{"compound": "Zr2CO", "space_group": "P4/mmm", "system": "(110) surface, 6.9 Å film", "method": "PBE", "remark": "doubtful: it includes the strain energy of another functional's geometry", "γ_surf [J m-2]": 1.20}